formula	case	theory	remark	RA_doped − RA_clean [fΩ m²]	RA product [fΩ m²]	average probability of electron reflection [%]	ballistic Landauer conductance per unit area [×10¹⁵ S/m²]
Mo-decorated Σ9 (114)[1-10] symmetric tilt grain boundary in bcc W	substituting for W, 4.69 solute atoms per nm²	r²SCAN + Landauer transport	this method missed its lab check on pure metals' clean boundaries; may not be converged	0.040	1.36	54.2	0.3986
S impurity at the hcp Ru (11-24)[1-100] symmetric tilt GB	interstitial, 3.1 solute atoms per nm²	PBEsol + Landauer transport	the same calculation in r2SCAN missed its lab check on pure metals' clean boundaries; may not be converged	-0.118	0.623	52.2	0.8372
W at the Σ9 (114)[1-10] symmetric tilt grain boundary in fcc Ir	substituting for Ir, 3.19 solute atoms per nm²	PBEsol with spin–orbit coupling + Landauer transport	the same calculation in r2SCAN missed its lab check on pure metals' clean boundaries; a lower structure may exist; may not be converged	0.163	0.747	59.3	0.7936
Mo-doped Σ5 (210)[001] symmetric tilt grain boundary in fcc Cu	substituting for Cu, 3.5 solute atoms per nm²	LDA + Landauer transport	the same calculation in r2SCAN missed its lab check on pure metals' clean boundaries; what a magnetic solute adds depends strongly on the functional; the functionals differ on the solute's moment; may not be converged; its magnetic state is unsure	0.629	0.766	47.1	0.6146